{"formula": "cubic boron arsenide", "case": "Ag on the B site (AgB)", "xc": "DD-RSH-CAM", "spectral width of the emission at T = 300 K (e⁻ capture, initial q = 0) [eV]": 0.21}
{"formula": "bare (110) face of In0.5Ga0.5As", "case": "surface Ga atom (bonded to 3 As, and to F of the adsorbate; 2.7 Å below the adsorbate-free surface's top heavy atom) beside reacted NF3 (split into F2N (on As) and F (on Ga and In)), adsorbate coverage of 0.69 per nm²", "xc": "PBEsol ΔSCF on r2SCAN+rVV10 geometries", "remark": "its lab check passed, but had no case like this; the alloy is an ordered stand-in; its calibration, in a metal, may not carry over; other products may be lower", "Ga 2p3/2 core ionization energy (relative to the vacuum level of the surface with no adsorbate, calibrated using one experimental peak) [eV]": 1121.87}
{"formula": "zirconium disilicide (ZrSi2)", "sg": "#63", "case": "Co on the Si site (CoSi), energetically preferred site among the inequivalent ones", "xc": "PBEsol on r2SCAN geometries", "remark": "not checked against measurements", "heat of solution of cobalt (references: bulk Co and bulk Si) [eV]": 0.77}
{"formula": "OH adsorbed on the (211) face of rhodium with an existing adlayer of 1.7 EtCp/nm²", "case": "supercell area of 1.78 nm²", "xc": "RPBE//rev-vdW-DF2", "remark": "the same calculation in rev-vdW-DF2 missed its lab check on clean surfaces; the clean surface's cell may differ in width", "adsorption energy difference from the bare surface (positive if weaker) [eV]": 0.02}
{"formula": "AlN with 33.3% cation-site Y doping in the layered-hexagonal (h-BN-type) phase, layers held planar", "case": "lattice-matched in plane to wurtzite (0001), biaxially strained by +1%, one SQS supercell (Al32Y16N48)", "xc": "DFT-r2SCAN", "remark": "not checked against measurements", "energy above the wurtzite film [meV per formula unit]": 286.2}
{"formula": "monoclinic hafnia", "case": "pair made of Ta on the Hf site and Mg on the Hf site (TaHf–MgHf), charge state -1", "xc": "DFT-r2SCAN", "remark": "such values missed their lab check", "O 1s binding energy shift relative to defect-free bulk in the initial-state approximation (single atom 1.2 Å from the defect centre) [eV]": -0.25, "O 1s binding energy shift relative to defect-free bulk in the initial-state approximation (single atom 1.3 Å from the defect centre) [eV]": -0.01, "O 1s binding energy shift relative to defect-free bulk in the initial-state approximation (single atom 2.4 Å from the defect centre) [eV]": 0.36, "O 1s binding energy shift relative to defect-free bulk in the initial-state approximation (single atom 2.5 Å from the defect centre) [eV]": -0.80, "initial-state O 1s BE shift vs. pristine bulk (one atom at 2.7 Å from the defect center, lower-valued of 2 distinct environments there) [eV]": -0.51, "initial-state O 1s core-level shift (CLS, binding-energy scale) from pristine bulk for one atom in the shell 2.7 Å from the defect center, higher in value of the shell's 2 site classes [eV]": -0.09}
{"formula": "clean (100) facet of TiC", "case": "ordered monolayer of the carboxylic acid C5H10O2 (R-COOH → RCOO* + ½ H2, R = butyl), surface density 5.36 molecules per nm², 1 in each cell", "xc": "r2SCAN+rVV10 on rev-vdW-DF2 geometries", "remark": "this kind of calculation missed its lab check; such changes were mostly too negative", "ΔΦ [eV]": -0.34}
{"formula": "aqueous-phase ligand substitution [Ge(H2O)4]²⁺ + F⁻ → [GeF(H2O)2]⁺ + 2 H2O", "xc": "ωB97M-V/C-PCM//B3LYP-D4 with no outer waters", "remark": "the same calculation in ωB97M-V/SMD missed its lab check", "log10 of the stability constant at 25 °C": 31.5}
{"formula": "a-In-Zn-O (cation ratio In:Zn = 2:1)", "case": "Zn atom (bonded to 4 O; 3.44 Å from the defect) at an O vacancy (charge 0; the missing O was bonded to 3 In and 1 Zn; nearest metals In at 1.7 Å, In at 2.2 Å, Zn at 2.3 Å, In at 2.7 Å and Zn at 3.4 Å)", "xc": "DFT-r2SCAN", "remark": "not checked against measurements; a learned potential made the glass; it may ionize in a larger cell; with the core hole its sign may differ", "Zn 1s BE shift (initial state only) vs. mean Zn BE of the defect-free film [eV]": -0.19, "initial-state Zn 1s core-level binding energy shift relative to the same atom in the defect-free structure [eV]": 0.00}
{"formula": "amorphous form of Ga2O3", "case": "O atom (bonded to 3 Ga; 3.26 Å from the defect) at an O vacancy (charge +2; the missing O was bonded to 3 Ga; nearest metals Ga at 2.4 Å, Ga at 2.7 Å, Ga at 2.8 Å, Ga at 3.0 Å and Ga at 3.0 Å)", "xc": "DFT-r2SCAN", "remark": "such values missed their lab check; a learned potential made the glass", "¹⁷O QCC (C_Q) [MHz]": 3.88, "EFG tensor asymmetry": 0.18}
{"formula": "clean W(110) surface", "case": "one impact of a neutral 35 eV Ar atom, incidence: normal, aim offset: 0.1 Å from center of widest top-layer gap, impact parameters: 1.57 Å (W, top) and 1.73 Å (W, top), slab: 0 K, depth origin: highest host atom (negative = above)", "xc": "r2SCAN molecular dynamics", "remark": "one trajectory, not a mean", "instantaneous slab kinetic energy (t = 697 fs) [eV]": 6.04}
{"formula": "(101) surface of α-cristobalite SiO2 with 4.9 Q³ silanols/nm²", "case": "band of the Hf-O stretch of O bonded to C and Hf (mixed with the Hf-C stretch of CH3 bonded to Hf; one mode per cell) at the reacting site after the step O-H* + Hf(MeCp)2Me(OMe) → O-Hf(MeCp)Me(OMe)* + MeCpH, 1.6 nm² surface cell", "xc": "r2SCAN+rVV10", "remark": "such values missed their lab check in r2SCAN+rVV10; the product may have lower forms", "harmonic vibrational frequency [cm-1]": 468, "harmonic wavenumber ν̃ of the deuterated analogue (D instead of H) [cm-1]": 417}
{"formula": "monoclinic (P21/c) HfO2 with Sc on 6.25% of the cation sites and H on 3.12% of the anion sites", "case": "stress-free, one quasi-random Hf30Sc2O62H2 cell", "xc": "DFT-HSE06", "⟨ε^S⟩, static relative permittivity": 16.6, "lowest eigenvalue of the clamped static dielectric tensor": 14.2, "intermediate principal static dielectric constant (strain-clamped)": 17.1, "largest eigenvalue of the static dielectric tensor at fixed strain": 18.4}
{"formula": "surface reaction MoO2I2_ads → MoO2I_ads + I_ads on Mo(321) with 12.6 × 10¹⁴ cm⁻² of preadsorbed NH", "case": "supercell area of 1.11 nm²", "xc": "harmonic transition-state theory on optB88-vdW//rev-vdW-DF2", "remark": "the same calculation in rev-vdW-DF2 missed its lab check on clean surfaces' barriers; may be too fast, as any rise to the separated fragments isn't counted", "log10 γ (reaction probability per gas-phase collision with the surface, no blocking by the layer, 300 °C)": 0.0}
{"formula": "monoclinic zirconium dioxide", "sg": "#14", "case": "pair made of an O interstitial and Hf on the Zr site (O_i–Hf_Zr), charge +1, spin 1/2, about C1 symmetry, nucleus: Zr with 8 O at 2.10 to 2.30 Å, 2.19 Å from the atom with the most spin", "xc": "r2SCAN on HSE06 geometries", "remark": "this charge is never the stable one; the isotropic part lacks core polarization; in a test radical the isotropic part was over 25% off the all-electron value", "axial hyperfine parameter b of ⁹¹Zr (defined by A∥ = a + 2b) [MHz]": -0.29}
{"formula": "antipolar Pbca HfO2 co-doped with 3.12% La on the cation sublattice and 1.56% H on the anion sublattice", "case": "zero stress, one Hf31LaO63H special quasirandom structure (SQS)", "xc": "HSE06 on r2SCAN+rVV10 geometries", "remark": "not checked against measurements", "theoretical VBM–CBM gap (counting any defect levels) [eV]": 5.82}
{"formula": "the reaction Co(Me-amd)2* → Co(CH3NC(CH3)NCH2)(Me-amd)* + H* on Co/Si-terminated CoSi(100) precovered with 5.1 CH3 per nm²", "case": "1.56 nm² cell, Me-amd: N,N'-dimethylacetamidinate", "xc": "r2SCAN+rVV10//rev-vdW-DF2", "remark": "the same calculation in rev-vdW-DF2 missed its lab check on clean surfaces' barriers; the slab's lower magnetic state isn't used; may be bound too weakly, as this method favours another spin", "E_TS relative to the gas-phase reactant [eV]": -1.71}
{"formula": "amorphous oxide with a metal composition of In:Ga:Zn = 2:1:3", "case": "O atom (bonded to 3 Zn; 2.85 Å from the defect) at an O vacancy holding one H (charge +1; as H on metal; the missing O was bonded to 2 In and 2 Zn; nearest metals Zn at 1.8 Å, In at 2.0 Å, In at 2.5 Å, Zn at 2.7 Å and In at 3.5 Å)", "xc": "LAK on r2SCAN geometries", "remark": "such values missed their lab check; a learned potential made the glass", "¹⁷O QCC (C_Q) [MHz]": -3.18}
{"formula": "a-In-Zn-O (cation ratio In:Zn = 5:1)", "case": "O atom (of a hydroxyl; neighbours In at 2.12 Å (which has 5 O), In at 2.21 Å (6 O); H at 0.993 Å; 0.99 Å from the defect) at interstitial H (charge +1; as a hydroxyl; nearest metals In at 2.6 Å, In at 2.7 Å, In at 2.8 Å, In at 2.9 Å and In at 3.1 Å)", "xc": "DFT-r2SCAN", "remark": "not checked against measurements; a learned potential made the glass; without the cell's charged background, about 0.2 eV higher per unit of positive charge; with the core hole its sign may differ", "O 1s BE shift (initial state only) vs. mean O BE of the defect-free film [eV]": 0.58, "initial-state O 1s core-level binding energy shift relative to the same atom in the defect-free structure [eV]": 0.89}
{"formula": "gas-phase oxidative addition Ru(chd)(CO)2 + PH3 → RuH(PH2)(chd)(CO)2", "case": "chd: 1,3-cyclohexadiene", "xc": "r2SCAN-D4//ωB97X-D3(BJ)", "remark": "the same calculation in ωB97M-V missed its lab check on transition metals' reaction enthalpies; a species has a lower, rearranged form; the path may end in a higher isomer of the product", "heat of reaction ΔH at 298 K [kJ/mol]": -76.0}
{"formula": "cyclo[C(O)CCHCHCHCH]* + * → cyclo[C(O)CCCHCHCH]* + H* over Ir(100)", "xc": "RPBE//rev-vdW-DF2", "remark": "not checked against measurements", "reaction energy with each species adsorbed separately [eV]": -0.15}
{"formula": "amorphous oxide with a metal composition of In:Ga:Zn = 2:1:2", "case": "O atom (bonded to 3 In and 1 Zn; 3.78 Å from the defect) at an O vacancy with one H 2.2 Å away (charge -1; as H on metal; the missing O was bonded to 1 In and 3 Zn; the metals nearest to the vacant site are Zn at 1.5 Å, In at 1.9 Å, Zn at 2.4 Å, Zn at 2.5 Å and Zn at 3.7 Å)", "xc": "LAK on r2SCAN geometries", "remark": "such values missed their lab check; a learned potential made the glass; metals trap two of the electrons, and in HSE06 such forms are almost never as stable as charge +1", "¹⁷O QCC (C_Q) [MHz]": -2.83}
{"formula": "stibnite Sb2S3", "sg": "Pnma", "case": "Hf on Sb's site, on the 4c site with 5 S neighbours at a mean 2.70 Å", "xc": "r2SCAN+rVV10", "nearest-neighbour Hf–S distance, charge state +1 [Å]": 2.49, "magnitude of the Hf displacement from its lattice site for defect charge +1 [Å]": 0.15, "nearest-neighbour Hf–S distance, charge state -1 [Å]": 2.60, "magnitude of the Hf displacement from its lattice site for defect charge -1 [Å]": 0.30}
{"formula": "Ge(111), with one H on each top Ge atom", "case": "etch step (*Ge)SiCl3 + HF(g) + H2O(g) → *GeH + H2O(g) + SiCl3F(g) (HF breaking the last Si-Ge back bond, with H2O as the proton's relay), 1.25 nm² cell", "xc": "r2SCAN+rVV10", "remark": "its k-points omit Γ, so the gap may be too wide", "E_HOMO (slab, before reaction, vs. vacuum) [eV]": -4.97, "pre-reaction lowest unoccupied energy level of the slab with respect to vacuum [eV]": -3.48, "vacuum-aligned highest occupied level of the product slab, free of gaseous products [eV]": -4.69, "position of the slab's lowest empty electronic level after the step and loss of any gaseous product (vacuum level set to zero) [eV]": -3.20}